| Formula | Space group | Functional | Remark | Result |
|---|---|---|---|---|
| TcNb2Ba4O12 | R3m, rhombohedral | r²SCAN | - | closest Tc–O contact distance 1.80 angstrom; closest Nb–O contact distance 1.85 angstrom; closest Ba–O contact distance 2.75 angstrom |
| PtBa3O5 | P4/mbm, tetragonal | r²SCAN | - | mean atomic spin moment of platinum including its induced spin density 1.99 Bohr magnetons |
| YAg5Cl8 | I-4 | r²SCAN | - | cell volume per atom 22 Å³/atom |
| Sc4Rh2CuGa | R-3m | r²SCAN | - | DOS at the Fermi level 0.51 per eV per atom |
| BaBr2·H2O | Pnma, orthorhombic | r²SCAN | - | electron effective mass along b 0.33 m₀; effective electron mass in the c direction 0.37 m₀; conduction-band effective mass along a 0.39 m₀ |
| Mn2ZnGa2 | C2/m | r²SCAN | - | maximum ρλ over the transport axes 37.2 ×10⁻¹⁶ Ω m² |
| MnMo2WB4 | Amm2, orthorhombic | r²SCAN | - | V_zz at the Mn nucleus 0.61 ×10²¹ V/m²; EFG asymmetry (Mn) 0.47; size of the Mn NMR quadrupolar coupling C_Q 4.87 MHz; frequency of the uppermost Mn NQR line 1.41 MHz |
| Ni2VTi3 | Pmma, orthorhombic | r²SCAN | - | Ti 3d PDOS at E_F (states/eV/Ti atom) 0.97; V 3d PDOS at E_F (states/eV/V atom) 0.63; Ni 3d PDOS at E_F (states/eV/Ni atom) 0.44 |
| ZrTa14Nb | Cmmm | r²SCAN | - | nearest-neighbour Ta–Ta distance 2.81 angstrom; closest Ta–Nb contact distance 2.88 angstrom; closest Zr–Ta contact distance 2.88 angstrom |
| PuWB3 | P21/m | r²SCAN | - | calculated band gap in the presence of spin-orbit coupling 0.00 eV |
| Ir6PuSi4 | P-6m2, hexagonal | r²SCAN | - | net spin moment 0.0 Bohr magnetons per atom |
| SnSbSe3 | P2_1/m, monoclinic | r²SCAN+rVV10 | - | L* value 75; CIELAB a* 1; b* value -1; C* (CIELAB color) 2 |
| SnGaAg6 | P4/mmm, tetragonal | r²SCAN | metallic, and in good metals electrons carry most of the heat | K/G 4.40; longitudinal speed of sound 3.52 km s⁻¹; transverse sound velocity 1.47 km s⁻¹; Debye-averaged speed of sound 1.66 km s⁻¹; Debye temperature θ_D 189 K; minimum lattice contribution to the thermal conductivity 0.52 W/m-K |
| PuNp2Na3S6 | C2/m, monoclinic | r²SCAN | - | calculated electronic band gap 0.5 eV |
| CuScGe | P6_3mc, hexagonal | r²SCAN | - | 3d orbital population per Sc atom (occupied states) 1.9; Sc 3d-band center vs. E_F (occupied states) -2.63 eV; 3d orbital population per Cu atom (occupied states) 9.7; Cu 3d-band center vs. E_F (occupied states) -3.88 eV; 4s orbital population per Ge atom (occupied states) 1.4; Ge 4s-band center vs. E_F (occupied states) -9.42 eV |
| Y4ScRu5 | P4/mmm | r²SCAN | - | V_zz at the Sc nucleus 1.29 ×10²¹ V/m²; EFG asymmetry (Sc) 0.00; size of the Sc NMR quadrupolar coupling C_Q 6.84 MHz; frequency of the uppermost Sc NQR line 1.47 MHz |